Crystal	Symmetry	System	Theory	Result	measured
Al3Ag2PtLu3	P-62m	compare: mixture	BEEF-vdW	DFT formation energy E_form (BEEF-vdW) -0.584 eV per atom; formation energy uncertainty from the BEEF-vdW ensemble 0.107 eV per atom; ensemble error estimate for the energy with respect to the mixture of competing phases 41 meV per atom; fraction of ensemble samples in which its formation from the competing phases is energetically favourable 13 %	-
ZrOs2Si2	I4/mmm	compare: mixture	BEEF-vdW	DFT formation energy E_form (BEEF-vdW) -0.577 eV per atom; formation energy uncertainty from the BEEF-vdW ensemble 0.111 eV per atom; ensemble error estimate for the energy with respect to the mixture of competing phases 61 meV per atom; fraction of ensemble samples in which its formation from the competing phases is energetically favourable 11 %	-
Ti4FeB6	Cmmm	compare: mixture	BEEF-vdW	DFT formation energy E_form (BEEF-vdW) -0.918 eV per atom; formation energy uncertainty from the BEEF-vdW ensemble 0.080 eV per atom; ensemble error estimate for the energy with respect to the mixture of competing phases 8 meV per atom; fraction of ensemble samples in which its formation from the competing phases is energetically favourable 1 %	-
theta-TaN	P-6m2	compare: structure	BEEF-vdW	DFT formation energy E_form (BEEF-vdW) -1.058 eV per atom; formation energy uncertainty from the BEEF-vdW ensemble 0.205 eV per atom; σ(ΔE) relative to the lower-energy polymorph reported in its trial 21 meV per atom; ensemble fraction with E < E(lower structure reported in the trial) 13 %	TaN (phase not stated): formation enthalpy -1.26 eV/atom (298 K)